DFT results

Within LAK on r²SCAN geometries, In-doped Zn2SnO4 (P4122), 12.5% In_Zn, 3.1×10²¹ cm⁻³ (dopants: neutral and periodic, site neighbors: 4 O, lattice: undoped r2SCAN, site symmetry: 2, SOC: off) (remark: the same calculation in HSE06 missed its lab check; another form is close in energy, and other methods may prefer it) is found to have a m*e,opt of 0.575 m_e and an intraband plasma frequency of 2.72 eV.